Simulation summary

Sc3Se2S [Immm], +2% uniaxial strain along [001] by HSE06 → density of states within about 0.2 eV of the Fermi energy 0.412 states/eV per atom, energy relative to the unstrained structure 2.303 meV per atom, σ (uniaxial, tension positive) 1.886 GPa
MgHfAs2 [R-3m] by PBEsol → formation energy per atom -0.77 eV atom⁻¹